First-principles data

| compound | case | theory | remark | work function of the uncoated surface [eV] |
|---|---|---|---|---|
| clean Ir(111) single-crystal surface | ordered monolayer of the carboxylic acid C5H10O2 (R-COOH → RCOO* + ½ H2, R = butyl), packing density 4.49 molecules/nm², 2 per supercell | r2SCAN+rVV10 on rev-vdW-DF2 geometries | not checked against measurements | 5.64 |